{"compound": "Ag2GaBSe4", "space_group": "I-4, #82", "system": "calculated at 300 K", "method": "DFT-r2SCAN", "lattice thermal conductivity κL in the a direction [W/mK]": 0.75, "lattice thermal conductivity along the b axis [W/mK]": 0.75, "κL,c [W/mK]": 0.53}
{"compound": "Zn2Si2As3P", "space_group": "C2, #5", "system": "calculated at 300 K", "method": "DFT-r2SCAN", "lattice thermal conductivity κL in the a direction [W/mK]": 20, "lattice thermal conductivity along the b axis [W/mK]": 20, "κL,c [W/mK]": 21}
{"compound": "monazite LaPO4", "system": "calculated at 600 K", "method": "DFT-r2SCAN", "lattice contribution to the thermal conductivity [W/mK]": 2.0, "isotopically pure lattice thermal conductivity [W/mK]": 2.0, "lattice thermal conductivity including grain-boundary scattering (100 nm grains) [W/mK]": 1.7, "lattice thermal diffusivity (D_lat) [mm²/s]": 0.69, "isochoric volumetric heat capacity [MJ/(m³ K)]": 2.82, "anharmonic phonon linewidth as a percentage of phonon frequency (weighted by heat capacity)": 3.6}
{"compound": "Sr2EuRuO6", "space_group": "P21/c", "system": "at 600 K", "method": "DFT-r2SCAN", "lattice thermal conductivity κL in the a direction [W/mK]": 1.6, "lattice thermal conductivity along the b axis [W/mK]": 1.7, "κL,c [W/mK]": 1.8}
{"compound": "GeRuS", "space_group": "Pmn2_1, #31", "system": "calculated at 600 K", "method": "DFT-r2SCAN", "lattice contribution to the thermal conductivity [W/mK]": 7.7, "isotopically pure lattice thermal conductivity [W/mK]": 7.9, "lattice thermal conductivity including grain-boundary scattering (100 nm grains) [W/mK]": 5.0, "lattice thermal diffusivity (D_lat) [mm²/s]": 3.1, "isochoric volumetric heat capacity [MJ/(m³ K)]": 2.52, "anharmonic phonon linewidth as a percentage of phonon frequency (weighted by heat capacity)": 1.1}
{"compound": "Ca2AlCrO5", "space_group": "Ima2, #46", "system": "calculated at 600 K", "method": "r2SCAN+U", "lattice thermal conductivity κL in the a direction [W/mK]": 2.7, "lattice thermal conductivity along the b axis [W/mK]": 2.9, "κL,c [W/mK]": 3.0}
{"compound": "Sr2LuNbO6 double perovskite", "system": "calculated at 600 K", "method": "DFT-r2SCAN", "lattice thermal conductivity κL in the a direction [W/mK]": 1.8, "lattice thermal conductivity along the b axis [W/mK]": 1.7, "κL,c [W/mK]": 1.8}
{"compound": "TiFeIrAl", "space_group": "F-43m", "system": "at 300 K", "method": "DFT-r2SCAN", "lattice contribution to the thermal conductivity [W/mK]": 27, "isotopically pure lattice thermal conductivity [W/mK]": 28, "lattice thermal conductivity including grain-boundary scattering (100 nm grains) [W/mK]": 14, "lattice thermal diffusivity (D_lat) [mm²/s]": 9.7, "isochoric volumetric heat capacity [MJ/(m³ K)]": 2.77, "anharmonic phonon linewidth as a percentage of phonon frequency (weighted by heat capacity)": 0.28}
{"compound": "NiAs2O4", "space_group": "P42/mbc", "system": "at 600 K", "method": "r2SCAN+U", "lattice contribution to the thermal conductivity [W/mK]": 3.3, "isotopically pure lattice thermal conductivity [W/mK]": 3.3, "lattice thermal conductivity including grain-boundary scattering (100 nm grains) [W/mK]": 2.6, "lattice thermal diffusivity (D_lat) [mm²/s]": 1.2, "isochoric volumetric heat capacity [MJ/(m³ K)]": 2.79, "anharmonic phonon linewidth as a percentage of phonon frequency (weighted by heat capacity)": 3.7}
{"compound": "La2AlCrO6", "space_group": "C2/m", "system": "at 600 K", "method": "r2SCAN+U", "lattice contribution to the thermal conductivity [W/mK]": 3.0, "isotopically pure lattice thermal conductivity [W/mK]": 3.0, "lattice thermal conductivity including grain-boundary scattering (100 nm grains) [W/mK]": 2.7, "lattice thermal diffusivity (D_lat) [mm²/s]": 0.88, "isochoric volumetric heat capacity [MJ/(m³ K)]": 3.39, "anharmonic phonon linewidth as a percentage of phonon frequency (weighted by heat capacity)": 6.0}
{"compound": "Ca5Ge3O11", "space_group": "P-1, #2", "system": "calculated at 300 K", "method": "DFT-r2SCAN", "lattice contribution to the thermal conductivity [W/mK]": 2.0, "isotopically pure lattice thermal conductivity [W/mK]": 2.0, "lattice thermal conductivity including grain-boundary scattering (100 nm grains) [W/mK]": 1.8, "lattice thermal diffusivity (D_lat) [mm²/s]": 0.86, "isochoric volumetric heat capacity [MJ/(m³ K)]": 2.33, "anharmonic phonon linewidth as a percentage of phonon frequency (weighted by heat capacity)": 3.2}
{"compound": "BaMn2As2", "space_group": "I4/mmm, #139", "system": "calculated at 300 K", "method": "DFT-r2SCAN", "lattice contribution to the thermal conductivity [W/mK]": 4.1, "isotopically pure lattice thermal conductivity [W/mK]": 4.1, "lattice thermal conductivity including grain-boundary scattering (100 nm grains) [W/mK]": 2.9, "lattice thermal diffusivity (D_lat) [mm²/s]": 2.4, "isochoric volumetric heat capacity [MJ/(m³ K)]": 1.69, "anharmonic phonon linewidth as a percentage of phonon frequency (weighted by heat capacity)": 1.2}
{"compound": "tetragonal LaOF", "system": "calculated at 300 K", "method": "DFT-r2SCAN", "lattice contribution to the thermal conductivity [W/mK]": 7.1, "isotopically pure lattice thermal conductivity [W/mK]": 7.1, "lattice thermal conductivity including grain-boundary scattering (100 nm grains) [W/mK]": 5.2, "lattice thermal diffusivity (D_lat) [mm²/s]": 3.2, "isochoric volumetric heat capacity [MJ/(m³ K)]": 2.24, "anharmonic phonon linewidth as a percentage of phonon frequency (weighted by heat capacity)": 2.4}
{"compound": "TmCuB5O10", "space_group": "Ibam, #72", "system": "calculated at 600 K", "method": "DFT-r2SCAN", "lattice contribution to the thermal conductivity [W/mK]": 3.4, "isotopically pure lattice thermal conductivity [W/mK]": 3.5, "lattice thermal conductivity including grain-boundary scattering (100 nm grains) [W/mK]": 3.1, "lattice thermal diffusivity (D_lat) [mm²/s]": 0.98, "isochoric volumetric heat capacity [MJ/(m³ K)]": 3.46, "anharmonic phonon linewidth as a percentage of phonon frequency (weighted by heat capacity)": 3.8}
{"compound": "Ca2CdP2", "space_group": "Cmc2_1, #36", "system": "calculated at 600 K", "method": "DFT-r2SCAN", "lattice contribution to the thermal conductivity [W/mK]": 1.4, "isotopically pure lattice thermal conductivity [W/mK]": 1.4, "lattice thermal conductivity including grain-boundary scattering (100 nm grains) [W/mK]": 1.1, "lattice thermal diffusivity (D_lat) [mm²/s]": 0.81, "isochoric volumetric heat capacity [MJ/(m³ K)]": 1.71, "anharmonic phonon linewidth as a percentage of phonon frequency (weighted by heat capacity)": 4.6}
{"compound": "SrAl4O7", "space_group": "C2/c, #15", "system": "calculated at 300 K", "method": "DFT-r2SCAN", "lattice contribution to the thermal conductivity [W/mK]": 8.4, "isotopically pure lattice thermal conductivity [W/mK]": 8.4, "lattice thermal conductivity including grain-boundary scattering (100 nm grains) [W/mK]": 5.4, "lattice thermal diffusivity (D_lat) [mm²/s]": 3.9, "isochoric volumetric heat capacity [MJ/(m³ K)]": 2.13, "anharmonic phonon linewidth as a percentage of phonon frequency (weighted by heat capacity)": 1.1}
{"compound": "MgCdSe2", "space_group": "R3m, #160", "system": "calculated at 300 K", "method": "r2SCAN+rVV10", "lattice thermal conductivity κL in the a direction [W/mK]": 8.0, "lattice thermal conductivity along the b axis [W/mK]": 8.0, "κL,c [W/mK]": 6.3}
{"compound": "BaP10", "space_group": "Cmc21", "system": "at 600 K", "method": "DFT-r2SCAN", "lattice contribution to the thermal conductivity [W/mK]": 1.2, "isotopically pure lattice thermal conductivity [W/mK]": 1.2, "lattice thermal conductivity including grain-boundary scattering (100 nm grains) [W/mK]": 1.1, "lattice thermal diffusivity (D_lat) [mm²/s]": 0.71, "isochoric volumetric heat capacity [MJ/(m³ K)]": 1.73, "anharmonic phonon linewidth as a percentage of phonon frequency (weighted by heat capacity)": 3.0}
{"compound": "Au2TeS", "space_group": "Cm, #8", "system": "calculated at 300 K", "method": "r2SCAN+rVV10", "lattice thermal conductivity κL in the a direction [W/mK]": 1.9, "lattice thermal conductivity along the b axis [W/mK]": 9.3, "κL,c [W/mK]": 4.9}
{"compound": "In2SnSiP4", "space_group": "Fmm2, #42", "system": "calculated at 600 K", "method": "DFT-r2SCAN", "remark": "metallic, and in good metals electrons carry most of the heat; the lattice part leaves out scattering by electrons, so may be too high", "lattice contribution to the thermal conductivity [W/mK]": 3.7, "isotopically pure lattice thermal conductivity [W/mK]": 3.7, "lattice thermal conductivity including grain-boundary scattering (100 nm grains) [W/mK]": 2.2, "lattice thermal diffusivity (D_lat) [mm²/s]": 2.2, "isochoric volumetric heat capacity [MJ/(m³ K)]": 1.70, "anharmonic phonon linewidth as a percentage of phonon frequency (weighted by heat capacity)": 2.6}
{"compound": "Sr3Fe2O4Cl2", "space_group": "I4/mmm, #139", "system": "calculated at 300 K", "method": "r2SCAN+U", "lattice contribution to the thermal conductivity [W/mK]": 3.4, "isotopically pure lattice thermal conductivity [W/mK]": 3.4, "lattice thermal conductivity including grain-boundary scattering (100 nm grains) [W/mK]": 2.9, "lattice thermal diffusivity (D_lat) [mm²/s]": 1.6, "isochoric volumetric heat capacity [MJ/(m³ K)]": 2.20, "anharmonic phonon linewidth as a percentage of phonon frequency (weighted by heat capacity)": 3.0}
{"compound": "V2Fe3Ge2", "space_group": "R3m", "system": "at 300 K", "method": "DFT-r2SCAN", "lattice contribution to the thermal conductivity [W/mK]": 18, "isotopically pure lattice thermal conductivity [W/mK]": 19, "lattice thermal conductivity including grain-boundary scattering (100 nm grains) [W/mK]": 11, "lattice thermal diffusivity (D_lat) [mm²/s]": 6.2, "isochoric volumetric heat capacity [MJ/(m³ K)]": 2.98, "anharmonic phonon linewidth as a percentage of phonon frequency (weighted by heat capacity)": 0.37}
{"compound": "Ba2MgAsP", "space_group": "Cmc2_1, #36", "system": "calculated at 600 K", "method": "r2SCAN+rVV10", "lattice thermal conductivity κL in the a direction [W/mK]": 1.7, "lattice thermal conductivity along the b axis [W/mK]": 0.85, "κL,c [W/mK]": 1.1}
{"compound": "Bi2Al4O9", "space_group": "Pbam, #55", "system": "calculated at 300 K", "method": "DFT-r2SCAN", "lattice contribution to the thermal conductivity [W/mK]": 8.8, "isotopically pure lattice thermal conductivity [W/mK]": 8.8, "lattice thermal conductivity including grain-boundary scattering (100 nm grains) [W/mK]": 4.8, "lattice thermal diffusivity (D_lat) [mm²/s]": 3.6, "isochoric volumetric heat capacity [MJ/(m³ K)]": 2.44, "anharmonic phonon linewidth as a percentage of phonon frequency (weighted by heat capacity)": 1.2}